{"formula": "Ge₅Si₂", "sg": "R3m, no. 160", "case": "at 6 GPa", "xc": "GFN1-xTB (tight binding)", "cell volume per atom [Å^3/atom]": 22.1}
{"formula": "Mo₂WSnS₈", "sg": "Amm2, no. 38", "xc": "rVV10", "heat of formation [eV/atom]": -0.57}